First-principles data

According to VASP (PBEsol, Makov-Payne), an impurity atom of germanium in the Al36Ga12N48 lattice has a depth of the (+/−) level of -0.111 eV, a U (correlation energy) of 0.322 eV and an optical ionization energy E_opt of 1.46 eV.
At the r²SCAN+rVV10 level, Ba3IrC (Immm) shows a ρ_calc of 5.23 g/cm³, an atomisation energy per atom of 4.52 eV atom⁻¹ and an electronic density of states at the Fermi level N(E_F) of 1.28 per eV per atom.